DFT results

## monoclinic GeNi2Pt2Si3 (#6), +0.8% biaxial strain in the (100) plane
PBEsol results
cell volume per atom: 14.0 Å³/atom